Computed values

| Crystal | Space group | Functional | r2SCAN phonon thermal conductivity in the a direction at 300 K from Boltzmann transport theory [W m-1 K-1] | b-axis lattice thermal conductivity at 300 K from the Boltzmann transport equation with r2SCAN [W m-1 K-1] | Lattice thermal conductivity along the c axis at 300 K (BTE, r2SCAN) [W m-1 K-1] | MFP below which phonons contribute 50% of κ_lat at 300 K (r²SCAN, BTE) [nm] | Isotope-pure κ_ph at T = 300 K, averaged over directions (BTE, r2SCAN) [W m-1 K-1] | r2SCAN four-phonon scattering fraction for heat-carrying modes at 300 K [%] |
|---|---|---|---|---|---|---|---|---|
| tetragonal LaOBr (lanthanum oxybromide) | P4/nmm, no. 129 | DFT-r2SCAN | 6.62 | 6.62 | 1.81 | 20.1 | 5.04 | 9.6 |